Simulation summary

Calculations on trigonal Hg3Zn3Te2SSe3 (space group P31m) with PBE yield a bulk elastic modulus of 44 GPa.
With LDA (VWN), we obtain for a (110) slab of NaCl-type RbH (8.4-Å-thick slab) (remark: doubtful: it includes the strain energy of another functional's geometry) a surface energy per unit area of 0.3 J/m².
Calculations on a (100) slab of orthorhombic Bi2Se3 (space group Pnma) (5.8-Å-thick slab) with PBE yield an E_vac − E_CBM of 4.5 eV.
Calculations on monoclinic ordered Hf0.5ZrTi0.5S3O (space group C2) with r2SCAN (remark: doubtful) yield a m_e* of 3.19 m_e.
With LDA, we obtain for a (0001) slab of hcp Fe (3.8-Å-thick slab) (remark: doubtful) a surface energy per unit area of 3.4 J/m². Measurements on Fe (phase not stated) find a mean surface energy of 2.1 J/m² (generally measured just below melting point).
Calculations on a (11-20) slab of trigonal ordered Sc0.25In0.25Al0.5N (space group P3m1) (6.6-Å-thick slab) with r2SCAN (remark: doubtful: it includes the strain energy of another functional's geometry) yield a surface energy per unit area of 1.6 J/m².
With PBE, we obtain for a (110) slab of tetragonal TiPd2Zn (space group P4/mmm) (4.6-Å-thick slab) a density of states within about 0.2 eV of the Fermi energy of 0.744 states/eV per atom.
Calculations on hexagonal ordered In0.5Ga0.5S (space group P63mc) with rVV10 yield a cell volume per atom of 25 Å³ per atom.
With r2SCAN+rVV10, we obtain for a neutral C antisite on the S site in Zr2CS MAX phase (space group P63/mmc) (32-site supercell, all Δμ = 0 relative to the elemental phases) (remark: doubtful: it includes the strain energy of another functional's geometry) a formation energy of 3.7 eV.
With PET-OMAD-S (machine-learned potential), we obtain for monoclinic ordered Zn0.5Cd0.5S0.5Se0.375Te0.125 (space group Pm) a ΔH_f of -0.6 eV/atom.
Calculations on a neutral H interstitial in In3GaP4 (space group P-43m) (32-atom cell, from the pure elements) with LDA (remark: doubtful: it includes the strain energy of another functional's geometry) yield a formation energy of 1.2 eV.
With r2SCAN, we obtain for orthorhombic WMoS3O (space group Amm2) a density of states within about 0.4 eV of the Fermi energy of 0.538 states/eV per atom.